Calculated properties

a-SiO2 (4.1 OH/nm²), reaction O-H* + Hf(MeCp)2Me(OMe) → O-Hf(MeCp)2(OMe)* + CH4 (Hf(MeCp)2Me(OMe) = methoxo(methyl)bis(methylcyclopentadienyl)hafnium) at a full inhibitor layer of butylphosphonic acid (bound by BuPO3H2 + OH* → PC4H10O3* + H2O; 3.4 per nm²), less one molecule per cell,, cell footprint 1.45 nm²
functional: r2SCAN+rVV10
remark: not checked against measurements; a spectator ligand has slipped on or left its metal; one patch of a glass that a learned potential made; the slab has a lower form
E_TS relative to the separated reactants: 0.54 eV
E_a from the adsorbed state: 1.40 eV
transition-state energy difference between the inhibited and uninhibited surfaces (inhibited − uninhibited, each at its best site): 1.28 eV
ΔE, separated reactants → adsorbed products: -0.97 eV
ΔE, separated reactants → separated products: -1.09 eV